{"compound": "Immm RbO(011) on I4/mmm Li2CN2(100)", "method": "r²SCAN+rVV10 with HSE06 band edges", "barrier height for holes going from the film to the substrate [eV]": 2.23, "barrier height for electrons going from the substrate to the film [eV]": 0.81}
{"compound": "hexagonal CdSe (11-20)/rhombohedral NaScO2 (10-14)", "method": "r²SCAN+rVV10 with HSE06 band edges", "barrier height for holes going from the film to the substrate [eV]": 1.05, "barrier height for electrons going from the substrate to the film [eV]": -3.27}
{"compound": "crystalline Re/a-HfO2 interface", "method": "DFT (r2SCAN)", "remark": "a learned potential made the glass; this method failed its lab check", "effective work function (EWF) [eV]": 4.432}
{"compound": "tetragonal MnIr (110) covered by CaCu5-type YCo5 (10-10)", "method": "r²SCAN+rVV10", "work per unit area to separate the interface into two free surfaces [J/m²]": 4.52, "smallest cross-interface atomic separation [angstrom]": 2.29, "work function of the film minus that of the substrate [eV]": 0.00}
{"compound": "tetragonal AlGaAs2 (100) [zincblende (110)]/cubic GaAs (110)", "experimental value": "the interface of GaAs with Ga0.5Al0.5As: valence band offset = 210 meV (GaAs's edge is the higher, deduced from modulation-doped p-channel heterojunction)", "method": "r²SCAN+rVV10 with dielectric-dependent hybrid r²SCAN band edges", "remark": "not checked against measurements", "barrier height for holes going from the film to the substrate [eV]": -0.29, "barrier height for electrons going from the substrate to the film [eV]": 0.22}
{"compound": "Nb3Te deposited on Ge (111)", "method": "r²SCAN with HSE06 band edges", "remark": "this method failed its lab check", "electron Schottky barrier [eV]": 0.49, "hole Schottky barrier [eV]": 0.16}
{"compound": "orthorhombic perovskite SrRuO3 (010) covered by tetragonal LaOF (001)", "method": "r²SCAN+rVV10", "remark": "this method missed its lab check", "film's out-of-plane static permittivity": 10.7}
{"compound": "Ir3V/a-ZrO2 interface", "method": "DFT (r2SCAN)", "remark": "a learned potential made the glass; this method failed a lab check: effective work function on HfO₂", "effective work function (EWF) [eV]": 4.552}
{"compound": "cubic TaIr3 (100)/tetragonal BaSrTi2O6 (110) [perovskite (100)] Schottky contact", "method": "r²SCAN+rVV10 with HSE06 band edges", "remark": "this method failed a lab check: a barrier's change between two metals on one substrate", "electron Schottky barrier [eV]": 0.33, "hole Schottky barrier [eV]": 2.98}
{"compound": "InAs/CdSe on GaSb(110)", "method": "HSE06 + SOC", "barrier height for holes going from the first layer to the second layer [eV]": 0.825, "computed bandgap of the first layer [eV]": 0.253, "computed bandgap of the second layer [eV]": 1.389}
{"compound": "tetragonal FePt (001) covered by hexagonal CuS (0001)", "method": "r²SCAN+rVV10", "work per unit area to separate the interface into two free surfaces [J/m²]": 3.77, "smallest cross-interface atomic separation [angstrom]": 2.18, "work function of the film minus that of the substrate [eV]": -0.71}
{"compound": "ScPt on Cd2SeTe(001)", "method": "r²SCAN with HSE06 band edges", "remark": "this method failed its lab check", "electron Schottky barrier [eV]": -0.12, "hole Schottky barrier [eV]": 1.22}
{"compound": "Zn0.3125Mg0.6875S/AlAs on GaAs(110)", "method": "HSE06 + SOC", "barrier height for holes going from the first layer to the second layer [eV]": -1.854, "computed bandgap of the first layer [eV]": 3.848, "computed bandgap of the second layer [eV]": 1.969}
{"compound": "orthorhombic Sb2Se3 (100) covered by cubic HfW2 (100)", "method": "r²SCAN+rVV10", "smallest cross-interface atomic separation [angstrom]": 2.48, "interface dipole potential step ΔV [eV]": -0.83}
{"compound": "tetragonal NiF2 (100) covered by rhombohedral NiS (10-11)", "method": "r²SCAN+rVV10", "remark": "this method failed a lab check: work of separation", "work per unit area to separate the interface into two free surfaces [J/m²]": 0.69}
{"compound": "interface between Cd (0001) and SnO2-terminated BaSnO3 (001)", "method": "r²SCAN+rVV10 with HSE06 band edges", "electron Schottky barrier [eV]": -0.12}
{"compound": "tetragonal AlGaAs2 (112) [zincblende (110)] covered by rhombohedral KErTe2 (10-14)", "method": "r²SCAN+rVV10", "work per unit area to separate the interface into two free surfaces [J/m²]": 0.36, "smallest cross-interface atomic separation [angstrom]": 2.65, "interface dipole potential step ΔV [eV]": -0.82}
{"compound": "NaCl-type ErAs (100)/orthorhombic AlTaO4 (010) Schottky contact", "method": "r²SCAN+rVV10 with HSE06 band edges", "remark": "this method failed a lab check: a barrier's change between two metals on one substrate; 4f levels left out", "electron Schottky barrier [eV]": 0.79, "hole Schottky barrier [eV]": 4.20}
{"compound": "Ru2B3 deposited on Ga2AsSb (001)", "method": "r²SCAN with HSE06 band edges", "remark": "this method failed its lab check", "electron Schottky barrier [eV]": 0.01, "hole Schottky barrier [eV]": 0.40}
{"compound": "ML α-In2Se3 (tetrahedral In down)/CuZn (110) interface", "method": "r²SCAN+rVV10", "work of adhesion W_adh for rigid separation [J/m²]": 0.460, "interlayer distance [angstrom]": 2.724, "work function Φ of the contact [eV]": 4.866, "vacuum-level shift ΔE_vac upon sheet adsorption [eV]": 0.766}
{"compound": "epitaxial Y2O3 on Si(111)", "method": "r²SCAN+rVV10", "remark": "not checked against measurements", "out-of-plane optical permittivity ε∞,⊥ of the film": 3.79}
{"compound": "amorphous MgO on monolayer WSe2", "method": "DFT (r2SCAN)", "remark": "a learned potential made the glass; this method failed its lab check", "dielectric layer mass density [g/cm³]": 2.906, "insulator's high-frequency relative permittivity ε∞": 2.899}
{"compound": "TiO2 (100) [P42/mnm] covered by cubic TiC (100)", "method": "r²SCAN+rVV10", "remark": "this method failed a lab check: work of separation", "work per unit area to separate the interface into two free surfaces [J/m²]": 1.10}
{"compound": "cubic NaCl (100) covered by SiO2 (001) [I-42d]", "method": "r²SCAN+rVV10", "work per unit area to separate the interface into two free surfaces [J/m²]": 0.44, "smallest cross-interface atomic separation [angstrom]": 2.08, "interface dipole potential step ΔV [eV]": 1.67}
{"compound": "Pm-3m FeCo(110) on Pnma LaFeO3(100)", "method": "r²SCAN+rVV10", "smallest cross-interface atomic separation [angstrom]": 2.00, "interface dipole potential step ΔV [eV]": 1.17}
{"compound": "La0.5Bi0.5Sc0.75Y0.25O3/PbHfxSn1−xO3 (x = 0.25) heterojunction, pseudomorphic on La0.5Bi0.5Sc0.75Y0.25O3(001)", "method": "a dielectric-dependent hybrid + SOC", "remark": "this method failed a lab check: barrier for electrons", "barrier height for electrons going from the first layer to the second layer [eV]": -0.304}
{"compound": "P6/mmm BaAg5(0001) on P63mc CdS(11-20)", "method": "r²SCAN+rVV10", "remark": "this method failed a lab check: work of separation", "work per unit area to separate the interface into two free surfaces [J/m²]": 1.10}
{"compound": "tetragonal Si3Ge (210) [diamond structure (310)]/tetragonal AgAlSe2 (110)", "method": "r²SCAN+rVV10 with HSE06 band edges", "barrier height for holes going from the film to the substrate [eV]": 1.15, "barrier height for electrons going from the substrate to the film [eV]": -0.33}
{"compound": "fluorite ThO2 (110)/hexagonal MoS2 (0001)", "method": "r²SCAN+rVV10 with HSE06 band edges", "barrier height for holes going from the film to the substrate [eV]": -0.39, "barrier height for electrons going from the substrate to the film [eV]": 4.20}
{"compound": "O interstitial at the TiSi(010)/Si(110) interface", "system": "0.8×10¹⁴ per cm²", "method": "DFT (r2SCAN)", "remark": "a nearly equal site gives another shift; an idealized interface; this method failed its lab check", "dopant-induced shift of the electron Schottky barrier [eV]": 0.02}
{"compound": "stannite Cu2CdSnTe4 (001) covered by α-MoB (001)", "method": "r²SCAN+rVV10", "smallest cross-interface atomic separation [angstrom]": 2.07, "interface dipole potential step ΔV [eV]": -0.13}
{"compound": "monoclinic Li3TaO4 (001) covered by C49 ZrSi2 (010)", "method": "r²SCAN+rVV10", "remark": "this method failed a lab check: work of separation", "work per unit area to separate the interface into two free surfaces [J/m²]": 1.56}